Simulation summary

HfSnGe2O8 (I-4); MACE-MPA-0+D3(BJ) (machine-learned potential); ΔEf: -2.3 eV atom⁻¹